Relaxed structures from a DFT study of H at the coincidence interface of Cu(111) with Mo(110)

They can include metastable forms and reference structures, such as a clean host or a free molecule. Learned potentials proposed many of the starting structures, and made any amorphous part.

A periodic cell (Cu120HMo64), relaxed in r2SCAN with the first 36 atoms held:
185
Lattice="0 8.7579 0 -12.641 0 0 0 0.8356 21.565" pbc="T T T"
Mo -6.315 2.21 18.606
Mo -3.156 2.21 18.606
Mo -12.635 2.297 18.583
Mo -9.477 2.297 18.583
Mo -7.895 4.444 18.608
Mo -4.735 4.381 18.596
Mo -1.576 4.444 18.608
Mo -11.056 4.502 18.569
Mo -6.315 6.589 18.606
Mo -3.156 6.589 18.606
Mo -12.635 6.676 18.583
Mo -9.477 6.676 18.583
Mo -7.895 8.823 18.608
Mo -4.735 8.76 18.596
Mo -1.576 8.823 18.608
Mo -11.056 8.881 18.569
Cu -12.337 0.943 20.82
Cu -9.775 0.943 20.82
Cu -4.735 1.408 20.832
Cu -11.056 3.079 20.787
Cu -12.337 5.322 20.82
Cu -9.775 5.322 20.82
Cu -4.735 5.787 20.832
Cu -11.056 7.458 20.787
Cu -7.267 1.236 20.907
Cu -2.204 1.236 20.907
Cu -8.517 3.266 20.888
Cu -0.954 3.266 20.888
Cu -6.01 3.55 20.863
Cu -3.46 3.55 20.863
Cu -7.267 5.615 20.907
Cu -2.204 5.615 20.907
Cu -8.517 7.645 20.888
Cu -0.954 7.645 20.888
Cu -6.01 7.929 20.863
Cu -3.46 7.929 20.863
Cu -12.328 1.744 1.344
Cu -9.789 1.743 1.345
Cu -11.059 3.918 1.328
Cu -12.329 6.122 1.343
Cu -9.789 6.122 1.345
Cu -11.059 8.297 1.328
Cu -7.242 1.844 1.4
Cu -2.236 1.844 1.4
Cu -4.739 1.895 1.388
Cu -8.514 3.978 1.375
Cu -0.964 3.978 1.375
Cu -5.986 4.072 1.398
Cu -3.493 4.072 1.398
Cu -7.242 6.224 1.401
Cu -2.236 6.223 1.4
Cu -4.739 6.274 1.389
Cu -8.513 8.357 1.377
Cu -0.963 8.357 1.375
Cu -5.986 8.45 1.399
Cu -3.493 8.451 1.399
Cu -11.062 1.056 3.399
Cu -8.53 1.082 3.427
Cu -0.953 1.081 3.429
Cu -12.327 3.253 3.406
Cu -9.799 3.252 3.404
Cu -11.063 5.435 3.398
Cu -8.53 5.461 3.426
Cu -0.953 5.461 3.429
Cu -12.327 7.632 3.406
Cu -9.798 7.631 3.405
Cu -5.998 1.118 3.468
Cu -3.484 1.119 3.47
Cu -7.262 3.294 3.452
Cu -4.74 3.313 3.471
Cu -2.221 3.293 3.456
Cu -5.998 5.498 3.468
Cu -3.483 5.498 3.47
Cu -7.261 7.673 3.456
Cu -4.741 7.692 3.474
Cu -2.221 7.673 3.455
Cu -12.319 0.339 5.475
Cu -9.806 0.337 5.473
Cu -7.274 0.374 5.513
Cu -4.74 0.4 5.542
Cu -2.205 0.374 5.512
Cu -11.063 2.523 5.471
Cu -8.543 2.541 5.484
Cu -0.938 2.542 5.488
Cu -6.005 2.582 5.529
Cu -3.474 2.582 5.533
Cu -12.319 4.717 5.474
Cu -9.808 4.717 5.469
Cu -7.274 4.753 5.509
Cu -4.739 4.778 5.539
Cu -2.205 4.753 5.511
Cu -11.064 6.903 5.471
Cu -8.543 6.919 5.487
Cu -0.939 6.922 5.487
Cu -6.005 6.958 5.534
Cu -3.474 6.96 5.533
Cu -9.82 1.765 7.543
Cu -8.568 3.999 7.53
Cu -0.925 3.987 7.548
Cu -9.821 6.146 7.543
Cu -8.562 8.371 7.541
Cu -0.925 8.367 7.547
Cu -12.312 1.763 7.554
Cu -7.29 1.858 7.558
Cu -4.742 1.918 7.604
Cu -2.195 1.85 7.566
Cu -11.068 3.941 7.559
Cu -6.011 4.092 7.589
Cu -3.467 4.089 7.589
Cu -12.312 6.142 7.552
Cu -7.289 6.236 7.564
Cu -2.194 6.231 7.566
Cu -4.74 6.292 7.608
Cu -11.066 8.321 7.559
Cu -6.012 8.462 7.588
Cu -3.471 8.466 7.591
Cu -0.967 1.04 9.614
Cu -8.536 1.065 9.6
Cu -6.018 1.295 9.643
Cu -9.798 3.132 9.646
Cu -7.317 3.42 9.578
Cu -2.212 3.382 9.62
Cu -0.964 5.418 9.612
Cu -8.537 5.458 9.6
Cu -9.793 7.515 9.645
Cu -7.281 7.787 9.621
Cu -2.213 7.762 9.616
Cu -11.07 0.889 9.682
Cu -3.471 1.326 9.675
Cu -12.348 3.114 9.665
Cu -4.719 3.584 9.697
Cu -11.068 5.269 9.681
Cu -6.02 5.725 9.684
Cu -3.466 5.709 9.681
Cu -12.348 7.494 9.661
Cu -4.734 7.946 9.711
H -6.261 2.798 10.905
Mo -7.899 2.221 11.918
Mo -1.561 2.242 11.906
Mo -11.034 2.294 11.919
Mo -3.135 4.394 11.931
Mo -12.616 4.475 11.913
Mo -9.459 4.467 11.906
Mo -7.885 6.615 11.9
Mo -4.717 6.566 11.939
Mo -1.554 6.622 11.905
Mo -11.042 6.672 11.918
Mo -6.296 8.744 11.933
Mo -12.618 8.85 11.914
Mo -9.466 8.841 11.905
Mo -3.131 8.766 11.925
Mo -4.697 2.173 11.958
Mo -6.304 4.423 11.953
Mo -3.143 2.22 14.146
Mo -12.627 2.268 14.129
Mo -9.465 2.264 14.13
Mo -7.887 4.436 14.139
Mo -1.565 4.434 14.134
Mo -11.046 4.466 14.129
Mo -12.627 6.646 14.131
Mo -9.465 6.645 14.131
Mo -3.144 6.601 14.145
Mo -11.046 8.843 14.13
Mo -7.885 8.808 14.138
Mo -1.565 8.812 14.135
Mo -6.308 2.218 14.153
Mo -4.725 4.404 14.153
Mo -6.306 6.603 14.152
Mo -4.725 8.777 14.151
Mo -7.889 2.249 16.381
Mo -4.726 2.215 16.387
Mo -11.049 2.283 16.366
Mo -1.567 2.251 16.381
Mo -6.309 4.415 16.386
Mo -3.146 4.416 16.386
Mo -12.629 4.463 16.37
Mo -9.467 4.462 16.371
Mo -7.887 6.628 16.382
Mo -4.727 6.594 16.388
Mo -1.568 6.63 16.38
Mo -11.048 6.662 16.366
Mo -12.63 8.842 16.371
Mo -9.467 8.841 16.371
Mo -6.309 8.794 16.386
Mo -3.147 8.795 16.386

A periodic cell (Cu120HMo64), relaxed in r2SCAN with the first 36 atoms held:
185
Lattice="0 8.7579 0 -12.641 0 0 0 0.8356 21.565" pbc="T T T"
Mo -6.315 2.21 18.606
Mo -3.156 2.21 18.606
Mo -12.635 2.297 18.583
Mo -9.477 2.297 18.583
Mo -7.895 4.444 18.608
Mo -4.735 4.381 18.596
Mo -1.576 4.444 18.608
Mo -11.056 4.502 18.569
Mo -6.315 6.589 18.606
Mo -3.156 6.589 18.606
Mo -12.635 6.676 18.583
Mo -9.477 6.676 18.583
Mo -7.895 8.823 18.608
Mo -4.735 8.76 18.596
Mo -1.576 8.823 18.608
Mo -11.056 8.881 18.569
Cu -12.337 0.943 20.82
Cu -9.775 0.943 20.82
Cu -4.735 1.408 20.832
Cu -11.056 3.079 20.787
Cu -12.337 5.322 20.82
Cu -9.775 5.322 20.82
Cu -4.735 5.787 20.832
Cu -11.056 7.458 20.787
Cu -7.267 1.236 20.907
Cu -2.204 1.236 20.907
Cu -8.517 3.266 20.888
Cu -0.954 3.266 20.888
Cu -6.01 3.55 20.863
Cu -3.46 3.55 20.863
Cu -7.267 5.615 20.907
Cu -2.204 5.615 20.907
Cu -8.517 7.645 20.888
Cu -0.954 7.645 20.888
Cu -6.01 7.929 20.863
Cu -3.46 7.929 20.863
Cu -12.319 1.744 1.341
Cu -9.778 1.744 1.344
Cu -11.049 3.919 1.326
Cu -12.319 6.122 1.343
Cu -9.779 6.124 1.345
Cu -11.049 8.297 1.326
Cu -7.231 1.846 1.401
Cu -2.226 1.846 1.4
Cu -4.73 1.897 1.389
Cu -8.503 3.98 1.375
Cu -0.954 3.979 1.374
Cu -5.975 4.074 1.398
Cu -3.483 4.074 1.4
Cu -7.231 6.225 1.4
Cu -2.226 6.224 1.401
Cu -4.729 6.276 1.389
Cu -8.504 8.358 1.376
Cu -0.954 8.358 1.374
Cu -5.975 8.453 1.399
Cu -3.483 8.452 1.399
Cu -11.042 1.057 3.395
Cu -8.51 1.085 3.428
Cu -0.934 1.083 3.424
Cu -12.306 3.253 3.401
Cu -9.777 3.256 3.402
Cu -11.042 5.436 3.398
Cu -8.51 5.465 3.427
Cu -0.934 5.461 3.429
Cu -12.307 7.631 3.403
Cu -9.778 7.634 3.406
Cu -5.978 1.122 3.471
Cu -3.466 1.122 3.47
Cu -7.242 3.298 3.454
Cu -4.722 3.316 3.473
Cu -2.203 3.297 3.454
Cu -5.978 5.502 3.469
Cu -3.464 5.502 3.473
Cu -7.242 7.676 3.454
Cu -4.721 7.695 3.475
Cu -2.202 7.674 3.455
Cu -12.288 0.339 5.463
Cu -9.775 0.341 5.473
Cu -7.246 0.376 5.514
Cu -4.711 0.404 5.544
Cu -2.179 0.38 5.507
Cu -11.027 2.527 5.461
Cu -8.512 2.545 5.487
Cu -0.911 2.547 5.478
Cu -5.979 2.586 5.534
Cu -3.448 2.588 5.532
Cu -12.287 4.718 5.469
Cu -9.773 4.721 5.473
Cu -7.245 4.757 5.513
Cu -4.712 4.783 5.543
Cu -2.179 4.756 5.514
Cu -11.032 6.904 5.469
Cu -8.513 6.924 5.488
Cu -0.911 6.923 5.485
Cu -5.978 6.964 5.535
Cu -3.446 6.968 5.538
Cu -12.259 1.78 7.517
Cu -9.772 1.766 7.549
Cu -8.519 3.992 7.544
Cu -0.887 3.999 7.541
Cu -12.269 6.147 7.542
Cu -8.52 8.369 7.547
Cu -0.887 8.375 7.532
Cu -7.253 1.854 7.566
Cu -4.712 1.922 7.605
Cu -2.166 1.869 7.557
Cu -11.017 3.947 7.552
Cu -5.977 4.093 7.593
Cu -3.439 4.096 7.598
Cu -9.776 6.146 7.55
Cu -7.253 6.235 7.565
Cu -2.161 6.238 7.565
Cu -4.707 6.3 7.61
Cu -11.021 8.324 7.555
Cu -5.977 8.47 7.594
Cu -3.435 8.479 7.598
Cu -0.867 1.102 9.521
Cu -8.478 1.041 9.615
Cu -12.283 3.156 9.636
Cu -7.228 3.385 9.617
Cu -2.163 3.422 9.623
Cu -8.478 5.421 9.612
Cu -0.912 5.458 9.601
Cu -12.29 7.515 9.642
Cu -7.226 7.763 9.62
Cu -2.166 7.78 9.605
Cu -11.008 0.896 9.678
Cu -5.978 1.329 9.681
Cu -3.442 1.359 9.676
Cu -9.735 3.12 9.655
Cu -4.7 3.582 9.719
Cu -11.014 5.276 9.678
Cu -5.975 5.708 9.677
Cu -3.428 5.728 9.689
Cu -9.736 7.498 9.655
Cu -4.697 7.96 9.714
H -1.61 0.601 11
Mo -7.895 2.245 11.905
Mo -4.737 2.186 11.948
Mo -11.049 2.296 11.918
Mo -1.563 2.27 11.927
Mo -6.317 4.39 11.926
Mo -3.156 4.388 11.927
Mo -12.63 4.468 11.9
Mo -9.47 4.469 11.91
Mo -7.893 6.619 11.905
Mo -4.744 6.557 11.942
Mo -1.577 6.591 11.914
Mo -11.044 6.672 11.915
Mo -12.605 8.83 11.923
Mo -9.478 8.848 11.911
Mo -6.311 8.769 11.927
Mo -3.194 8.747 11.955
Mo -6.316 2.221 14.143
Mo -3.154 2.222 14.148
Mo -12.636 2.269 14.13
Mo -9.474 2.268 14.13
Mo -7.895 4.434 14.137
Mo -1.575 4.434 14.143
Mo -11.056 4.466 14.129
Mo -12.637 6.641 14.132
Mo -9.474 6.646 14.131
Mo -6.318 6.599 14.145
Mo -11.056 8.843 14.13
Mo -7.896 8.813 14.134
Mo -1.574 8.807 14.147
Mo -4.735 4.401 14.151
Mo -3.155 6.593 14.151
Mo -4.737 8.776 14.152
Mo -7.894 2.249 16.38
Mo -4.734 2.215 16.386
Mo -1.574 2.25 16.382
Mo -11.054 2.284 16.366
Mo -6.315 4.415 16.385
Mo -3.153 4.414 16.39
Mo -12.635 4.462 16.372
Mo -9.473 4.463 16.371
Mo -7.894 6.628 16.381
Mo -4.734 6.594 16.387
Mo -1.573 6.628 16.382
Mo -11.054 6.661 16.366
Mo -12.635 8.842 16.371
Mo -9.473 8.842 16.371
Mo -6.316 8.794 16.386
Mo -3.154 8.794 16.388

A periodic cell (Cu119HMo64), relaxed in r2SCAN with the first 36 atoms held:
184
Lattice="0 8.7579 0 -12.641 0 0 0 0.8356 21.565" pbc="T T T"
Mo -6.315 2.21 18.606
Mo -3.156 2.21 18.606
Mo -12.635 2.297 18.583
Mo -9.477 2.297 18.583
Mo -7.895 4.444 18.608
Mo -4.735 4.381 18.596
Mo -1.576 4.444 18.608
Mo -11.056 4.502 18.569
Mo -6.315 6.589 18.606
Mo -3.156 6.589 18.606
Mo -12.635 6.676 18.583
Mo -9.477 6.676 18.583
Mo -7.895 8.823 18.608
Mo -4.735 8.76 18.596
Mo -1.576 8.823 18.608
Mo -11.056 8.881 18.569
Cu -12.337 0.943 20.82
Cu -9.775 0.943 20.82
Cu -4.735 1.408 20.832
Cu -11.056 3.079 20.787
Cu -12.337 5.322 20.82
Cu -9.775 5.322 20.82
Cu -4.735 5.787 20.832
Cu -11.056 7.458 20.787
Cu -7.267 1.236 20.907
Cu -2.204 1.236 20.907
Cu -8.517 3.266 20.888
Cu -0.954 3.266 20.888
Cu -6.01 3.55 20.863
Cu -3.46 3.55 20.863
Cu -7.267 5.615 20.907
Cu -2.204 5.615 20.907
Cu -8.517 7.645 20.888
Cu -0.954 7.645 20.888
Cu -6.01 7.929 20.863
Cu -3.46 7.929 20.863
Cu -12.33 1.736 1.344
Cu -9.789 1.736 1.346
Cu -11.06 3.911 1.329
Cu -12.331 6.114 1.346
Cu -9.788 6.116 1.348
Cu -11.059 8.289 1.329
Cu -7.244 1.839 1.407
Cu -2.238 1.84 1.406
Cu -4.741 1.891 1.398
Cu -8.513 3.972 1.38
Cu -0.966 3.972 1.379
Cu -5.985 4.066 1.409
Cu -3.494 4.066 1.409
Cu -7.241 6.217 1.408
Cu -2.238 6.217 1.405
Cu -4.74 6.268 1.396
Cu -8.514 8.35 1.381
Cu -5.988 8.446 1.404
Cu -3.495 8.447 1.404
Cu -0.965 8.351 1.376
Cu -11.064 1.043 3.4
Cu -8.533 1.071 3.436
Cu -0.955 1.07 3.432
Cu -12.328 3.24 3.409
Cu -9.798 3.242 3.409
Cu -11.064 5.423 3.402
Cu -8.529 5.45 3.437
Cu -0.958 5.448 3.437
Cu -12.329 7.619 3.409
Cu -9.802 7.619 3.413
Cu -6.003 1.111 3.481
Cu -3.487 1.114 3.485
Cu -7.262 3.285 3.465
Cu -4.74 3.304 3.497
Cu -2.224 3.284 3.473
Cu -5.995 5.488 3.487
Cu -3.485 5.489 3.489
Cu -7.264 7.663 3.464
Cu -4.744 7.686 3.481
Cu -2.224 7.664 3.458
Cu -12.32 0.32 5.476
Cu -9.814 0.32 5.482
Cu -7.281 0.363 5.526
Cu -2.208 0.362 5.516
Cu -11.064 2.506 5.472
Cu -8.543 2.528 5.496
Cu -0.938 2.523 5.494
Cu -12.322 4.699 5.475
Cu -9.809 4.7 5.48
Cu -7.27 4.741 5.529
Cu -2.21 4.737 5.542
Cu -11.074 6.881 5.482
Cu -8.55 6.906 5.498
Cu -0.946 6.905 5.492
Cu -6.009 6.952 5.545
Cu -3.478 6.959 5.543
Cu -4.747 0.396 5.554
Cu -6.005 2.572 5.555
Cu -3.471 2.575 5.573
Cu -4.727 4.765 5.58
Cu -9.823 1.746 7.549
Cu -0.933 8.341 7.544
Cu -12.313 1.736 7.559
Cu -2.175 1.835 7.588
Cu -7.287 1.857 7.579
Cu -4.727 1.916 7.646
Cu -11.077 3.916 7.565
Cu -0.93 3.944 7.554
Cu -8.567 3.983 7.551
Cu -6.004 4.088 7.618
Cu -12.346 6.1 7.574
Cu -9.84 6.124 7.553
Cu -7.3 6.232 7.575
Cu -2.215 6.212 7.576
Cu -4.752 6.296 7.615
Cu -11.085 8.287 7.573
Cu -8.573 8.361 7.553
Cu -6.019 8.471 7.607
Cu -3.478 8.478 7.604
Cu -3.425 4.055 7.706
Cu -0.945 0.973 9.611
Cu -8.537 1.079 9.605
Cu -9.802 3.128 9.647
Cu -7.305 3.438 9.64
Cu -1.108 5.28 9.61
Cu -8.557 5.46 9.605
Cu -9.81 7.505 9.649
Cu -7.286 7.819 9.635
Cu -2.24 7.758 9.604
Cu -11.075 0.859 9.69
Cu -6.017 1.4 9.707
Cu -3.376 1.531 9.716
Cu -12.375 3.069 9.658
Cu -4.763 3.629 9.743
Cu -11.109 5.236 9.687
Cu -6.047 5.762 9.696
Cu -3.538 5.769 9.681
Cu -12.393 7.403 9.685
Cu -4.736 8.06 9.733
H -1.484 3.836 10.805
Mo -7.877 2.234 11.912
Mo -4.714 2.197 11.948
Mo -1.554 2.239 11.892
Mo -11.031 2.291 11.918
Mo -6.287 4.397 11.933
Mo -3.125 4.394 11.877
Mo -12.597 4.487 11.902
Mo -9.456 4.463 11.905
Mo -7.878 6.614 11.907
Mo -4.726 6.585 11.936
Mo -1.553 6.65 11.894
Mo -11.022 6.675 11.919
Mo -12.599 8.846 11.904
Mo -9.444 8.846 11.906
Mo -6.299 8.773 11.933
Mo -3.124 8.798 11.9
Mo -6.304 2.224 14.148
Mo -3.139 2.226 14.132
Mo -12.627 2.272 14.12
Mo -9.463 2.267 14.13
Mo -7.879 4.434 14.135
Mo -4.714 4.406 14.133
Mo -1.563 4.441 14.124
Mo -11.04 4.47 14.129
Mo -9.46 6.646 14.132
Mo -6.3 6.603 14.142
Mo -3.14 6.604 14.122
Mo -12.624 6.651 14.125
Mo -11.043 8.847 14.128
Mo -7.881 8.812 14.139
Mo -4.718 8.786 14.144
Mo -1.562 8.818 14.124
Mo -4.723 2.218 16.384
Mo -11.047 2.283 16.364
Mo -7.883 2.251 16.38
Mo -1.566 2.253 16.374
Mo -6.304 4.417 16.383
Mo -3.143 4.419 16.378
Mo -12.628 4.464 16.366
Mo -9.465 4.463 16.37
Mo -7.884 6.629 16.38
Mo -4.723 6.595 16.381
Mo -1.566 6.632 16.373
Mo -11.048 6.663 16.365
Mo -12.629 8.845 16.368
Mo -9.465 8.842 16.37
Mo -6.305 8.794 16.384
Mo -3.143 8.796 16.379

A periodic cell (Cu120HMo64), relaxed in r2SCAN with the first 36 atoms held:
185
Lattice="0 8.7579 0 -12.641 0 0 0 0.8356 21.565" pbc="T T T"
Mo -6.315 2.21 18.606
Mo -3.156 2.21 18.606
Mo -12.635 2.297 18.583
Mo -9.477 2.297 18.583
Mo -7.895 4.444 18.608
Mo -4.735 4.381 18.596
Mo -1.576 4.444 18.608
Mo -11.056 4.502 18.569
Mo -6.315 6.589 18.606
Mo -3.156 6.589 18.606
Mo -12.635 6.676 18.583
Mo -9.477 6.676 18.583
Mo -7.895 8.823 18.608
Mo -4.735 8.76 18.596
Mo -1.576 8.823 18.608
Mo -11.056 8.881 18.569
Cu -12.337 0.943 20.82
Cu -9.775 0.943 20.82
Cu -4.735 1.408 20.832
Cu -11.056 3.079 20.787
Cu -12.337 5.322 20.82
Cu -9.775 5.322 20.82
Cu -4.735 5.787 20.832
Cu -11.056 7.458 20.787
Cu -7.267 1.236 20.907
Cu -2.204 1.236 20.907
Cu -8.517 3.266 20.888
Cu -0.954 3.266 20.888
Cu -6.01 3.55 20.863
Cu -3.46 3.55 20.863
Cu -7.267 5.615 20.907
Cu -2.204 5.615 20.907
Cu -8.517 7.645 20.888
Cu -0.954 7.645 20.888
Cu -6.01 7.929 20.863
Cu -3.46 7.929 20.863
Cu -12.326 1.742 1.342
Cu -9.786 1.743 1.345
Cu -11.056 3.917 1.327
Cu -12.325 6.121 1.342
Cu -9.785 6.122 1.345
Cu -11.055 8.296 1.326
Cu -7.239 1.845 1.401
Cu -2.233 1.843 1.4
Cu -4.737 1.895 1.389
Cu -8.51 3.979 1.377
Cu -0.961 3.977 1.373
Cu -5.983 4.072 1.401
Cu -3.49 4.071 1.399
Cu -7.24 6.223 1.402
Cu -2.233 6.222 1.399
Cu -4.737 6.274 1.389
Cu -8.51 8.357 1.376
Cu -0.961 8.356 1.373
Cu -5.983 8.451 1.4
Cu -3.491 8.451 1.398
Cu -11.056 1.054 3.398
Cu -8.524 1.083 3.428
Cu -0.948 1.079 3.427
Cu -12.32 3.249 3.404
Cu -9.792 3.252 3.406
Cu -11.056 5.433 3.397
Cu -8.524 5.462 3.43
Cu -0.948 5.458 3.425
Cu -12.321 7.63 3.401
Cu -9.791 7.632 3.405
Cu -5.993 1.121 3.471
Cu -3.479 1.119 3.47
Cu -7.256 3.295 3.457
Cu -4.735 3.313 3.474
Cu -2.215 3.292 3.455
Cu -5.993 5.499 3.472
Cu -3.479 5.498 3.47
Cu -7.256 7.674 3.457
Cu -4.736 7.692 3.474
Cu -2.217 7.672 3.452
Cu -12.309 0.334 5.469
Cu -9.795 0.337 5.471
Cu -7.265 0.376 5.515
Cu -4.733 0.401 5.541
Cu -2.199 0.373 5.509
Cu -11.053 2.52 5.471
Cu -8.533 2.542 5.489
Cu -0.93 2.538 5.485
Cu -5.996 2.584 5.535
Cu -3.466 2.583 5.534
Cu -12.309 4.712 5.467
Cu -9.797 4.715 5.475
Cu -7.266 4.754 5.516
Cu -4.731 4.78 5.543
Cu -2.197 4.752 5.509
Cu -11.053 6.899 5.465
Cu -8.534 6.92 5.49
Cu -0.931 6.918 5.478
Cu -5.998 6.962 5.537
Cu -3.467 6.962 5.533
Cu -12.299 1.757 7.549
Cu -9.803 1.764 7.547
Cu -8.548 3.992 7.546
Cu -0.915 3.981 7.539
Cu -12.299 6.138 7.537
Cu -9.805 6.142 7.546
Cu -11.047 8.32 7.547
Cu -8.546 8.371 7.545
Cu -0.919 8.366 7.535
Cu -2.187 1.849 7.563
Cu -7.275 1.86 7.566
Cu -4.733 1.918 7.609
Cu -11.054 3.936 7.559
Cu -6.002 4.094 7.596
Cu -3.461 4.089 7.594
Cu -7.277 6.237 7.569
Cu -2.191 6.234 7.558
Cu -4.734 6.296 7.61
Cu -6.003 8.472 7.595
Cu -3.467 8.469 7.591
Cu -0.955 1.045 9.607
Cu -8.507 1.059 9.604
Cu -7.258 3.403 9.622
Cu -2.208 3.374 9.617
Cu -8.505 5.439 9.609
Cu -0.987 5.409 9.563
Cu -12.327 7.542 9.61
Cu -9.769 7.507 9.647
Cu -7.261 7.782 9.624
Cu -2.208 7.771 9.614
Cu -11.04 0.895 9.678
Cu -6.003 1.342 9.686
Cu -3.462 1.327 9.678
Cu -12.331 3.114 9.655
Cu -9.765 3.123 9.654
Cu -4.73 3.578 9.714
Cu -11.022 5.258 9.667
Cu -6.004 5.722 9.69
Cu -3.464 5.712 9.681
Cu -4.733 7.956 9.714
H -12.592 6.065 10.887
Mo -7.876 2.237 11.905
Mo -4.721 2.188 11.943
Mo -1.559 2.24 11.903
Mo -11.035 2.294 11.915
Mo -12.622 4.437 11.934
Mo -6.298 4.386 11.93
Mo -3.139 4.39 11.928
Mo -9.456 4.465 11.912
Mo -7.883 6.618 11.905
Mo -4.714 6.567 11.944
Mo -1.575 6.632 11.92
Mo -11.015 6.687 11.934
Mo -6.299 8.769 11.93
Mo -3.145 8.774 11.926
Mo -12.613 8.872 11.913
Mo -9.451 8.851 11.905
Mo -6.306 2.222 14.145
Mo -3.144 2.222 14.145
Mo -12.627 2.264 14.138
Mo -9.464 2.266 14.132
Mo -7.885 4.434 14.134
Mo -4.725 4.402 14.148
Mo -1.566 4.43 14.139
Mo -11.044 4.463 14.134
Mo -12.627 6.649 14.139
Mo -9.463 6.648 14.132
Mo -6.306 6.6 14.143
Mo -3.143 6.603 14.144
Mo -11.045 8.849 14.132
Mo -7.884 8.814 14.136
Mo -4.725 8.782 14.149
Mo -1.565 8.816 14.137
Mo -7.887 2.25 16.38
Mo -4.728 2.215 16.385
Mo -11.048 2.283 16.368
Mo -1.567 2.25 16.383
Mo -6.308 4.416 16.385
Mo -3.148 4.416 16.387
Mo -12.629 4.463 16.371
Mo -9.466 4.462 16.371
Mo -7.887 6.629 16.38
Mo -4.728 6.595 16.387
Mo -1.568 6.63 16.381
Mo -11.047 6.663 16.367
Mo -12.63 8.842 16.372
Mo -9.467 8.842 16.371
Mo -6.309 8.794 16.385
Mo -3.146 8.795 16.386
